According to CCSD(T)//ωB97X-D3(BJ), the gas-phase dissociation SiH2(NEt2) → SiH(NEt2) + H (remark: not checked against measurements) has a bond dissociation energy (BDE) at 0 K of 2.09 eV.